Computed values

Compound, Symmetry, Method, N(E) within ~0.2 eV of E_F [states/eV per atom]
HfTi4CN4, "R3m, no. 160", r2SCAN, 0.370